Computed values

Calculations on fluorine diffusion along the CSL heterointerface of W(110) and N-terminated TiN(111) (lattices matched 14:13 by surface cells, in-plane rotation 0.8°, TiN lattice strained to fit by 0.8% and -2.2%) with PBEsol (remark: the same calculation in r2SCAN missed its lab check; an idealized interface) yield an Em of the substitutional F–W vacancy pair along [-111] of 2.58 eV and an Em of the substitutional F–W vacancy pair along [1-12] of 2.58 eV.